calcite (CaCO3) by PBEsol -> mean electron effective mass 1.75 electron masses
Ba1 Cu2 Se2 (I4/mmm), ε_biax = -1.5% in the (001) plane, all other strains zero by PBE -> mean electron effective mass 0.18 electron masses